Simulation summary

formula  symmetry  system  functional  remark  result
BiBaK  -  (11-20) slab, about 12 Å thick  hybrid DFT (HSE06)  -  theoretical lowest direct bandgap 0.228 eV
cubic AcCsCl4  Fd-3m  -  DFT (PBEsol)  -  formation energy -2.3 eV per atom
tetragonal NiCaSb2  P4/nmm  -  hybrid DFT (HSE06)  -  mean density of states in a window of roughly ±0.4 eV centred on EF 0.422 states/eV per atom
Mg5Au4Ge  P4/mmm  (101) surface, 9.5 Å film  hybrid DFT (HSE06)  doubtful: it includes the strain energy of another functional's geometry  γ_surf 1.0 J/m2
tetragonal AlCu2BSe4(100) surface  I-4  13.4 Å film  HISS+SOC  -  VBM depth below vacuum 6.5 eV
orthorhombic RhBa3  Cmcm  -  DFT (r2SCAN)  -  lattice parameter a 4.309 Å; lattice constant b 14.90 Å; c 10.95 Å; density 4.866 g/cm³; average nearest-neighbor distance 3.124 Å; minimum nearest-neighbour distance 2.997 Å
trigonal Ni9Pt2Co  P-3m1  -  PBEsol+DMFT  -  largest screened d-shell local moment in the paramagnetic phase 1.707 Bohr magnetons; largest instantaneous d-shell magnetic moment 1.920 Bohr magnetons
monoclinic Sn2Zn3MgSO7  Cm  close pair  PBEsol+D3(BJ)  doubtful: the cells may differ in a second way, such as a distortion that only some of them made, so their differences needn't come from the stated change  theoretical largest eigenvalue gap in the neighborhood of the Fermi level 1.177 eV; theoretical ε(lowest unoccupied) − ε(highest occupied) 1.177 eV
monoclinic W2ZrHfC4(010) surface  C2/m  4.7 Å film  HSE12s  -  electron work function 4.0 eV
tetragonal SnPb3S2Se2(110) surface  P4/mmm  6.0 Å film  hybrid DFT (HSE06)  -  electron affinity 2.7 eV
tetragonal Pt5Rh4(100) surface  I4/mmm  8.2 Å film  DFT (r2SCAN)  -  average nearest-neighbor distance 2.621 Å; extent of the slab's atomic coordinates along the surface normal 6.648 Å; minimum nearest-neighbour distance 2.560 Å
RbNaZnS2  C2/c  -  hybrid DFT (HSE06)  -  theoretical VBM–CBM gap 3.4 eV
cubic Cr4WHf  F-43m  Ti incorporated on the Cr sublattice, 1 in 16  hybrid DFT (HSE06)  -  energy of substitution -1.2 eV
rhombohedral NiPd2Co  R3m  -  DFT (PBEsol)  -  lattice parameter a 2.636 Å; c 25.30 Å; density 10.81 g/cm³; average nearest-neighbor distance 2.505 Å; average distance from Ni to its 12 nearest neighbors 2.573 Å
tetragonal Zn2AuCu5Y8  I4/mmm  -  DFT (r2SCAN)  -  formation energy -0.4 eV per atom
RuH  Fm-3m  Ti substituting for Ru, 1 in 16  HSE12  -  mean density of states in a window of roughly ±0.4 eV centred on EF 0.385 states/eV per atom
Mg2STe  I-42d  neutral S interstitial, 32-atom cell  hybrid DFT (HSE06)  -  largest host-atom relaxation distance 1.321 Å
orthorhombic Al5Ga2P7  Imm2  Ni incorporated on the Ga sublattice, 1 in 4  PBEsol+SOC  doubtful: the moment doesn't fit the electron count, so bands are partly filled on this k-mesh  total spin moment per cell 1.125 Bohr magnetons; highest spin magnetic moment among all atomic sites 0.480 Bohr magnetons; largest orbital moment magnitude on any atom 0.031 Bohr magnetons
rhombohedral ScY3O6  R-3  Ag incorporated on the Y sublattice, 1 in 12  DFT (r2SCAN)  -  energy of substitution 10.8 eV
monoclinic Pd8Sc  C2/m  -  DFT (r2SCAN)  -  volume per atom 15 A^3/atom
D022 InPd3  -  Ti incorporated on the Pd sublattice (site 2 of 2), 1 in 24  hybrid DFT (HSE06)  -  mean density of states in a window of roughly ±0.4 eV centred on EF 0.312 states/eV per atom
orthorhombic SnHgCu2S2Te2  Fmm2  -  r2SCAN-L  -  mean density of states in a window of roughly ±0.4 eV centred on EF 0.174 states/eV per atom
Y2CaTe3  -  (010) slab, about 9 Å thick, with Sr for the outermost Ca  hybrid DFT (HSE06)  -  mean density of states in a window of roughly ±0.2 eV centred on EF 0.340 states/eV per atom
monoclinic In2CuAgTeS3  Cm  -  PET-MAD-S 1.6 (machine-learned potential)  -  volume per atom 25 A^3/atom